Computed values

| Crystal | Symmetry | System | Functional | Remark | Specific surface energy [J/m^2] |
|---|---|---|---|---|---|
| As5 Bi1 Ga9 Ge2 Si1 | P3m1 | (0001) surface plane | r²SCAN | - | 0.37 |
| Be2 Mg1 S3 | Cmc2_1 | (100) surface plane | r2SCAN+rVV10 | - | 0.67 |
| S2 Ti1 | P6_3/mmc | (0001) surface plane | r2SCAN+rVV10 | - | 0.18 |
| Ca7 Cu1 F48 Mg16 | C2/m | (100) surface plane | r²SCAN | - | 0.91 |
| O4 Pd1 Zn2 | P4_122 | (210) surface plane | r²SCAN | - | 1.60 |
| Mo3Zn2N | P4132 | (310) surface | r²SCAN | - | 2.30 |
| K1 La2 Sb1 Te2 | P-3m1 | (0001) surface plane | r2SCAN+rVV10 | may be polar | 0.77 |
| Hf2 K2 Se5 | Cmc2_1 | (021) surface plane, alternative termination | r²SCAN | perhaps lowered by a distortion | 0.34 |